KSmO₂ (space group R3̄m) by r²SCAN (remark: doubtful: the run may have ended in a false, metastable or unconverged electronic or spin state) => calculated band gap 0.31 eV